Simulation summary

[r²SCAN+D3(BJ)] ZnSn3O4 (space group I4mm) (remark: without LO-TO splitting): ω_max(Γ) = 589 cm-1